With PBE0-D3(BJ)//ωB97X-D3(BJ), we obtain for gaseous Mo(SiF2I)I3 (remark: the singlet is spin-contaminated, so the true gap may be twice this) a singlet energy relative to the triplet of 52.1 kJ/mol.
Calculations on the recoil ejection of Cl from the surface of rearranged form of bare β-Ga2O3(010), then modified (O replaced by 2 Cl: 0.7 per nm²) (kick along the outward normal to the Cl atom, which has 2 Cl-Ga bonds to the surface and is outermost, 1.37 nm² cell at 0 K) with RPBE on r²SCAN geometries (remark: not checked against measurements) yield a ΔE for removal of neutral Cl to infinity (all atoms frozen) of 4.12 eV.
With r²SCAN, we obtain for Hf_i in amorphous TaC (inserted into the largest voids, then relaxed, average over sites) (remark: a learned potential made the glass) a Bader charge of Hf at the saddle point of the lowest-barrier hop of 1.75 e, a volume of the Bader basin of Hf at the easiest hop's saddle of 13.3 Å^3, an atomic magnetic moment of Hf at the saddle of the minimum-barrier hop of 0 Bohr magnetons and a distance between Hf and the closest neighboring atom at the saddle point of the lowest-barrier jump of 2.23 angstrom.
Calculations on Rh(acac)(CO)2(a) → Rh(CO)2(a) + acac(a) on O-covered Rh(211), 7.9 O per nm² (1.78 nm² cell, acac: acetylacetonate) with RPBE//rev-vdW-DF2 (remark: the surface itself rearranges; DFT didn't follow the whole path) yield an ETS − E(gas-phase reactant) of 1.64 eV.
Calculations on an ordered monolayer of the alcohol C12H26O (R-OH → RO* + ½ H2, R = dodecyl) on clean Pt(111) with r²SCAN+rVV10 on rev-vdW-DF2 geometries (remark: this kind of calculation missed its lab check) yield a packing density with the lowest energy per molecule among 3.75, 4.28 and 5 of 3.75 molecules/nm².
With r²SCAN with HSE06 band edges, we obtain for the point defect Rh_Ce in ceria (CeO2) (remark: less sure for a partly filled d or f shell; r2SCAN misplaces the host's 4f levels; a charge may not be stable; an unsure finite-size correction; the host's gap may be too narrow) a (7+/6+) defect level above the top of the valence band of 0.17 eV and a (7+/6+) defect level below the bottom of the conduction band of 3.45 eV.
With ωB97M-V/SMD//B3LYP-D4, we obtain for the sixth transition state in the aqueous cleavage of the Si-N bond of Si(NH2)3-NHBH2 (a cluster model of SiBN) by water (helped by H3PO4) (3 further explicit waters, etchant at 1 mol/L, associative path; at this point: Si-N breaks) a Si-N Wiberg bond order (bond to the leaving group) of 0.21, a central Si atomic charge (IAO) of 1.78 e and a leaving-nitrogen IAO charge of -0.80 e.
With PBEsol on rescaled r²SCAN geometries, we obtain for He bound to the Si vacancy in orthorhombic zirconium disilicide (ZrSi2) [Cmcm, no. 63] (minimum-energy Si position, He coordination: 4 Zr + 6 Si) (remark: not checked against measurements) an Eb of interstitial He to the vacancy (no ZPE, Eb > 0 for attraction) of 1.73 eV and an energy released when the vacancy captures an interstitial He atom (positive if exothermic, with r²SCAN zero-point correction) of 1.79 eV.
Calculations on BH3 on Mo(321) with 6.3 preadsorbed I atoms per nm² (surface cell area 1.11 nm²) with rev-vdW-DF2 yield a shortest B–Mo bond length between adsorbate and surface of 2.33 angstrom, a shortest H–Mo bond length between adsorbate and surface of 1.89 angstrom and a longest intra-adsorbate B-H bond length of 1.36 angstrom.
With ωB97M-V/C-PCM//B3LYP-D4, we obtain for the reaction in which Br2 in water oxidizes the gallium–arsenic bond of the GaAs model cluster Ga(OH)2(H2O)-AsH2 (3 addl. explicit H2O, 1 M etchant, alt. path (not lowest found), stepwise oxidation) (remark: this method missed its lab check; rough, as a constrained structure stands in for a saddle; the metal has fewer neighbors than in many solids, so may react far more easily than its film; the metal may hold too few waters; ωB97M-V's barriers on metals are below measured ones) a ΔG‡ at 25 °C (maximum rise in G from the reactants or any prior minimum) of 6.8 kJ/mol.
Calculations on an Al atom (bonded to 1 F at 1.90 Å and 8 Ti at 2.65 to 3.16 Å; bonded to the added F; 4.1 Å into the electrode from the electrode's outer plane) at interstitial F (4.1 Å into the electrode from the electrode's outer plane) in a stack of (001)-oriented monoclinic HfO2 between (001)-oriented Ti3AlC electrodes with r²SCAN ΔSCF (remark: atoms' shifts narrowly missed their lab check; one small model of the interface; the stack's own moments are left out; the frozen core made Al's shifts 12% off in test molecules) yield an Al 2p core-level shift relative to the mean binding energy inside the defect-free electrode of 0.73 eV.
With r²SCAN on HSE06 geometries, we obtain for F_N-F_N in gallium nitride (GaN) (charge +1, spin 1/2, about C1 symmetry, nucleus: F with 2 Ga at 1.94 to 2.02 Å and 1 F at 2.22 Å, part of the defect, 4.18 Å from the atom with the most spin) (remark: this charge is never the stable one; rough, as it's sensitive to the k-mesh; in a test radical the isotropic part was over 25% off the all-electron value) a ¹⁹F isotropic hfc constant of 5.05 MHz and a ¹⁹F dipolar hyperfine coupling T (A∥ = A_iso + 2T) of 0.80 MHz.